| formula | symmetry | theory | result |
|---|---|---|---|
| AmBa$_2$B$_6$O$_{12}$ | R-3 | r2SCAN meta-GGA | effective density of valence states at 300 K 2.3e+21 per cm³; distance to the next valence band of its spin 0.00 eV |
| EuSr$_2$Na$_3$Sb$_2$As | Amm2 | r2SCAN+rVV10 | effective density of valence states at 300 K 3.4e+20 per cm³; distance to the next valence band of its spin 0.00 eV; distance to the valence top of the other spin 1.01 eV |